Calculated properties

a ferroelectric Pca2_1 HfO₂(001) film sandwiched between Mo-terminated MoN(0001) electrodes under short-circuit conditions (single-domain slab with 8 cation planes, MoN in the NiAs structure strained to fit it, atomically abrupt interfaces, polarization measured from the cubic fluorite structure) was studied in PBEsol on r2SCAN+rVV10 geometries (remark: the same calculation in HSE06 missed its lab check; the electrode is strained by up to 5.7%), where its electron injection barrier at the electrode from which the polarization points away equals 1.47 eV, its E_C − E_F at the interface that the polarisation points towards equals 1.89 eV, its Schottky barrier for holes Φ_Bp (P away from the contact) equals 2.94 eV and its p-type SBH (polarization into the interface) equals 2.52 eV. a wurtzite AlN(0001) capacitor with Ti(0001) electrodes under short-circuit boundary conditions (8 cation planes thick, hcp Ti strained to fit the film, single domain) was studied in PBEsol with a finer k-mesh on r2SCAN+rVV10 geometries (remark: the same calculation in HSE06 missed its lab check; the electrode is strained by up to 5.9%; an interface reacted), where its electron injection barrier at the electrode from which the polarization points away equals 1.70 eV, its E_C − E_F at the interface that the polarisation points towards equals 2.66 eV, its Schottky barrier for holes Φ_Bp (P away from the contact) equals 2.55 eV and its p-type SBH (polarization into the interface) equals 1.59 eV.